Computed values

formula	space group	method	volume per atom [Å³/atom]
Hg3SbI3	Pm, no. 6	PET-OMAD-S (machine-learned potential)	40